Computed values

At the PBEsol level, the NiCrP(010) surface (Pnma, #62) (3.5 Å film) (remark: not the ground state) shows a net magnetic moment μ of 1.0 μ_B/atom.

According to HISS, the Al2Ga2Co3(0001) surface (R-3m, #166) (12.8 Å film) (remark: doubtful: it includes the strain energy of another functional's geometry) has a surface formation energy of 1.7 J m-2.

At the HSE06 level, the GaIn3As4(11-20) surface (P3m1, #156) (4.2 Å film) shows an ionisation energy of 5.8 eV.

At the r²SCAN level, InSc3N2 (P63/mmc, #194) shows a lattice parameter a of 3.238 angstrom and a c-axis length of 20.00 angstrom.

According to PET-OMAD-S+D3(BJ) (machine-learned potential), an isolated sheet of SnS2 (R-3m, #166) (3 layers) has a cleaving energy of 0.5 J m-2.

At the LDA level, a neutral Hf-on-Rh antisite in HfRhP (P31m) (27-atom cell) shows a DOS within ~0.4 eV of EF of 0.485 states/eV per atom.

At the vdW-DF-cx level, an Al_Mn center in SnMnNa2O4 (P2/m, #10) (1 in 4) shows a DOS within ~0.4 eV of EF of 0.064 states/eV per atom, a near-EF spin polarization of -7.64 %, a total spin magnetic moment of the cell of 14.85 μ_B and a maximum spin magnetic moment on a single atom of 4.511 μ_B.

According to PBEsol, the (010) surface of PbZrO3 (P21/c) (11.1 Å film) has an ionisation energy of 5.0 eV.